Calculated properties

According to DFT (r2SCAN), TaB/BeTe(001) has an areal energy density of the interface of 2.36 J/m^2.
At the r2SCAN+rVV10 with HSE06 band edges level, tetragonal TaO₂(110) deposited on TiO₂(100) (P4₂/mnm) (remark: this method failed a lab check: a barrier's change between two metals on one substrate) shows a Φ_Bn of 0.47 eV and a Φ_Bp of 2.90 eV.
According to r2SCAN+rVV10 with HSE06 band edges, cubic HfO₂(111) on a cubic PbS(100) substrate has a valence band step from PbS to HfO₂ of -2.78 eV.
At the r2SCAN+rVV10 level, Au(111) on Mo-ended MoB2(0001) (rhombohedral MoB2 structure) shows a reversible work per unit area to separate the interface into two free surfaces of 4.02 J/m^2, an equilibrium wetting angle θ_eq of 0 deg and an interfacial distance of 2.19 Å.
At the DFT (r2SCAN) level, CoAl/AlN(0001) shows an areal energy density of the interface of 1.68 J/m^2.
According to r2SCAN+rVV10 with HSE06 band edges, a bilayer with ZrS₃ on top of In2Se3-oct (remark: this method failed a lab check: barrier for holes) has a valence band step from ZrS₃ to In₂Se₃-oct of -0.241 eV.
At the r2SCAN+rVV10 level, an orthorhombic CaTiO₃(001)/cubic Si(110) junction shows a work per unit area to separate the interface into two free surfaces of 1.78 J/m^2, a shortest nearest-neighbour distance across the interface of 1.73 Å and an interface dipole of -1.75 eV.
At the r2SCAN+rVV10 level, a hexagonal Nb₄AlC₃(0001)/monoclinic Ag₂SiS₃(001) junction shows a shortest nearest-neighbour distance across the interface of 2.47 Å and an interface dipole of 0.21 eV.